Computed values

intermetallic LaGa3 [C2/m, monoclinic]
functional: PET-OMat-S (machine-learned potential)
Voigt–Reuss–Hill shear modulus: 45.36 GPa
E_Hill: 110.1 GPa
νH: 0.213
longitudinal acoustic velocity (polycrystalline average): 4.354 km s⁻¹
transverse acoustic velocity vT in polycrystalline form: 2.628 km s⁻¹
Debye temperature (elastic): 308.7 K

cerium osmium silicide (CeOsSi3) [I4mm, tetragonal], neutral v_Ce defect, relative to the pure elements, supercell of 25 atoms
functional: SCAN
remark: doubtful: it includes the strain energy of another functional's geometry
formation enthalpy: 5.14 eV

platinum nitride (PtN2) [Pa-3, cubic], Cr_Pt defect, site fraction 1/8
functional: LDA
remark: doubtful: the moment doesn't fit the electron count, so bands are partly filled on this k-mesh
total spin moment per cell: 2.669 Bohr magnetons
maximum site-projected spin moment: 2.638 Bohr magnetons

intermetallic Y4Cu2ZnGa [R-3m, rhombohedral], neutral Ga_Y defect (next to 4 Cu, 1 Ga and 3 Zn), relative to the pure elements, supercell of 32 atoms
functional: LDA
remark: doubtful: it includes the strain energy of another functional's geometry
formation enthalpy: 0.90 eV

zirconium titanium gallium antimonide (Zr3Ti3GaSb2) [P-62m, hexagonal]
functional: MACE-MPA-0 (machine-learned potential)
Voigt–Reuss–Hill shear modulus: 61.48 GPa
E_Hill: 157.1 GPa
C11: 190.8 GPa
C12: 90.11 GPa
C13: 84.13 GPa
C33: 164.1 GPa

CdZn2SeTe2 [I-4m2]
functional: r2SCAN+D4
hole eff. mass (directional harmonic avg.): 0.233 mₑ

YbLuO2Cl2 [P2/m, monoclinic]
functional: r2SCAN-L
remark: doubtful: it includes the strain energy of another functional's geometry
energy relative to the composition-weighted average of YbOCl and LuOCl in their R-3m forms: -0.216 meV atom⁻¹

magnesium rhodium silicide (MgRh2Si) [P4/mmm, tetragonal], neutral Rh_Mg defect, 32-atom supercell
functional: r²SCAN
largest atomic shift in the host crystal: 0.173 Å

scandium copper germanide (ScCuGe) [P-62m, hexagonal], (10-10) facet, 22.3 Å thin film
functional: vdW-DF
DOS within ~0.2 eV of EF: 0.219 states/eV per atom

magnesium zinc telluride (MgZn3Te4), (11-20) film, thickness of about 11 Å, with substitution of the outermost Te by S
functional: GGA-PBEsol
E_vac − E_CBM: 3.41 eV

intermetallic Co5Pd4Ni3 [Cm, monoclinic], neutral v_Ni defect (site 1 of 3), relative to the pure elements, supercell of 36 atoms
functional: GGA-PBEsol
formation enthalpy: 1.79 eV

intermetallic Ca2MgAu (110) [P4/mmm, tetragonal], 10.2 Å thin film
functional: GGA-PBEsol
surface energy per unit area: 0.66 J m-2

Ta2VO6 [P42/mnm], Nb substituting for V, 1 in 4
functional: PBEsol+DMFT
remark: not the ground state
largest long-lived d-shell local moment in the paramagnetic state: 2.892 Bohr magnetons
largest equal-time local magnetic moment of any d shell: 2.993 Bohr magnetons

calcium lead tin oxide (Ca2PbSnO6) [P21/c, monoclinic]
functional: r2SCAN+rVV10
remark: doubtful
hole eff. mass (directional harmonic avg.): 2.044 mₑ

calcium hafnium vanadium oxide (CaHfV2O8) [I-4m2, tetragonal], (100) facet, 3.5 Å thin film
functional: r²SCAN
ionization potential: 7.41 eV

AuCd-type MoPt (110), 7.0 Å thin film
functional: rMS-RPBEl
DOS within ~0.2 eV of EF: 1.032 states/eV per atom

Hf3TiBr10I2 [Cm, monoclinic]
functional: r2SCAN+D3(BJ)
avg. distance from Ti to its 7 NNs: 2.768 Å
avg. distance from Hf to its 7 NNs: 2.743 Å

potassium niobium ruthenium oxide (K2NbRuO6) [Fm-3m, cubic], neutral v_O defect, relative to the pure elements, supercell of 30 atoms
functional: r2SCAN+rVV10
formation enthalpy: 3.54 eV

intermetallic Ti3Mo2Pt [P4/mmm, tetragonal]
functional: r²SCAN
lattice constant a: 3.167 Å
lattice constant c: 9.355 Å

Fr2GeP2 [Ibam], Nb substituting for Ge, 25% Nb
functional: SCAN
total spin moment per cell: 1 Bohr magnetons
maximum site-projected spin moment: 0.715 Bohr magnetons

Pd3InSn [C2/m], (100) surface, 19.4 Å film
functional: GGA-PBEsol
DOS within ~0.2 eV of EF: 0.327 states/eV per atom

intermetallic Fe10Ga5Sn [Immm, orthorhombic]
functional: GGA-PBEsol
remark: doubtful: the cell and its end members may not have kept one structure
energy relative to the composition-weighted average of Fe5Ga3 and Fe5Sn3 in their Cmmm forms: 22.31 meV atom⁻¹

Hf3S2Se2Te2 [C2], sheet, 1 layer
functional: HSE06+D3
mean NN distance: 2.633 Å
thickness between the outermost atoms: 3.689 Å
lattice constant a: 6.539 Å
lattice constant b: 11.30 Å

magnesium lead selenide (Mg3Pb4Se7) [C2/m, monoclinic], (100) facet, 8.3 Å thin film
functional: GGA-PBEsol
ionization potential: 5.08 eV